reaction Ta((CH3)3CNH)N* → TaN* + (CH3)3CNH* on N-terminated ε-TaN(10-11) by rev-vdW-DF2 (remark: this method missed its lab check; an earlier saddle may be higher) => E_TS − E_IS, with the adsorbed reactant as initial state 0.87 eV